- hexagonal triuranium octoxide, (10-10) facet, film thickness 5.9 Å: r2SCAN meta-GGA largest atomic spin magnetic moment 1.077 μB